Calculated properties

1. Bi_4 on clean ZrN(100), most favorable lying-down configuration: r2SCAN+rVV10 d_min(Bi-Bi) in the cluster 3.01 Å, min. distance to a surface zirconium atom 3.18 Å, net Bader charge of the cluster -1.60 e, μ_spin(cluster), Hirshfeld 0.0 Bohr magnetons, adhesion energy of the cluster to the support, without cluster relaxation energy (positive = attractive) 5.85 eV